First-principles data

RhBiS in P213, T/K = 300 by r2SCAN → size of cubic forces relative to harmonic forces in per cent for classical thermal motion 14, percentage of the inverse lifetime of heat-carrying phonons due to four-phonon collisions 5, percentage contribution of tunneling to thermal conductivity 0.00
Ti3ZrPb4O12 in I4mm by r2SCAN → mean coefficient of linear thermal expansion at 100 K 1.5 10⁻⁶/K, mean coefficient of linear thermal expansion at 200 K 2.5 10⁻⁶/K, mean coefficient of linear thermal expansion at 300 K 2.8 10⁻⁶/K, mean coefficient of linear thermal expansion at 400 K 2.8 10⁻⁶/K, mean coefficient of linear thermal expansion at 500 K 2.8 10⁻⁶/K, mean coefficient of linear thermal expansion at 700 K 2.8 10⁻⁶/K
VLi2F6 in P42/mnm by r2SCAN+U and HSE06 → frequency of the strongest IR mode 557 cm⁻¹, highest infrared intensity among the vibrational modes 1127 km/mol, total integrated IR intensity 3734 km/mol, largest ωLO among the polar modes 724 cm⁻¹
HgZr3 in Pm-3n by PBEsol with spin–orbit coupling → λe-ph 0.29, relative contribution of the three lowest phonon branches to λ 12 %, critical temperature for superconductivity 0.00 K, Tc (anisotropic) 0.00 K, Sommerfeld constant γ including the electron-phonon factor (1 + λ) 8.2 mJ/(K² mol of formula units), total density of states at EF (spin up + spin down) 0.67 per eV per atom